DFT results

Within rev-vdW-DF2, the decomposition of surface-bound CH₃OH to surface-bound CH₂OH and H on Rh(211) with 2.8 coadsorbed CH₂CHCH₂ per nm² (simulation cell of 1.07 nm² in the surface plane) (remark: this method missed its lab check on clean surfaces' barriers; any barrier to entering the layer is left out) is found to have an energy of the transition state relative to the gas-phase reactant of 0.10 eV.

Within rev-vdW-DF2, the reaction HI* → H* + I* on Ru(0001) precovered with 1.3 dmpd per nm² (1.59 nm² cell, dmpd: 2,4-dimethylpentadienyl) (remark: this method missed its lab check on clean surfaces' barriers; any barrier to entering the layer is left out; the saddle is mainly another motion than the bond's breaking) is found to have an energy of the transition state relative to the gas-phase reactant of -0.58 eV.

the SiH₃N(CH₃)₂* → SiH₂N(CH₃)₂* + H* step on CsCl-type RuSi(110) with Ru/Si termination and a CO precoverage of 6.2 nm⁻² (simulation cell of 0.97 nm² in the surface plane) was studied in RPBE//rev-vdW-DF2 (remark: the surface itself rearranges), where its energy of the transition state relative to the gas-phase reactant equals 0.98 eV and its energy of the transition state less that on the clean surface, both relative to the gas equals 1.71 eV.

Within rev-vdW-DF2, the dissociation of Zn(C₂H₅)₂* into Zn(C₂H₅)* and C₂H₅* on the Mo(110) surface precovered with C₂H₅ at 3.6 nm⁻² (simulation cell of 1.12 nm² in the surface plane) (remark: this method missed its lab check on clean surfaces' barriers; the layer rearranges into a higher form than its reference, and a lower one may exist) is found to have an energy of the transition state relative to the gas-phase reactant of -1.34 eV and an energy of the transition state less that on the clean surface, both relative to the gas of 0.31 eV.

Within RPBE//rev-vdW-DF2, the reaction Ir(EtCp)(chd)* → Ir(EtCp)* + chd* on Ir(211) precovered with 5.5 H per nm² (1.82 nm² cell, chd: 1,3-cyclohexadiene) (remark: DFT didn't follow the whole path; the saddle is mainly another motion than the bond's breaking) is found to have an energy of the transition state relative to the gas-phase reactant of 1.18 eV.

the reaction CuI* → Cu* + I* on Al-terminated θ-CuAl2(001) precovered with 6.2 C2H5 per nm² (1.46 nm² cell) was studied in optB88-vdW//rev-vdW-DF2 (remark: the same calculation in rev-vdW-DF2 missed its lab check on clean surfaces' barriers; the layer has a lower arrangement that the search missed; the barrier may be too high, as the path starts above the reactants' lowest state; the saddle has no imaginary mode on a rigid slab; the surface itself rearranges), where its energy of the transition state relative to the gas-phase reactant equals -1.86 eV and its energy of the transition state less that on the clean surface, both relative to the gas equals 1.04 eV.